Compound & Symmetry & System & Theory & Result \\
\hline
HfZr$_4$C$_4$ & C2/m & spin-orbit: if heavy & Ziman's formula (on r2SCAN's electron-phonon coupling, with PBEsol's spin-orbit correction) & d ln ρ$_e$-ph/dT at T = 300 K (r2SCAN, SOC-corrected where applicable) 0.475 % per K \\
SnVO(PO$_4$) & P$\bar{1}$ & - & r2SCAN+U & net spin moment 0.00 Bohr magnetons per atom \\